First-principles data

BaS2O (Aea2) by r²SCAN → mean atomic volume 27 Å³/atom
Co3Ni2Ag (P-6m2) by EAM (force field) → mean atomic volume 12 Å³/atom
orthorhombic Ag3 La1 Mg3 Y2 (Amm2) by PBEsol → mean atomic volume 24 Å³/atom
cubic Cd1 Hg3 S4 (Pm-3m) by PBEsol → mean atomic volume 20 Å³/atom
TiSiO4 (P-421m) by SevenNet-0 (machine-learned potential) → mean atomic volume 9 Å³/atom
monoclinic Mo6 Ta2 W1 (C2/m) by EAM (force field) → mean atomic volume 16 Å³/atom
hexagonal Sr1 Te1 (P63/mmc) by PET-OMAD-S+D3(BJ) (machine-learned potential) → mean atomic volume 35 Å³/atom
tetragonal Bi2 Mg2 Na1 Rb1 (P4mm) by SCAN → mean atomic volume 34 Å³/atom